First-principles data

| formula | symmetry | method | calculated band gap [eV] |
|---|---|---|---|
| rhombohedral Lu2AsBi | R-3m, #166 | HISS+SOC | 0.0 |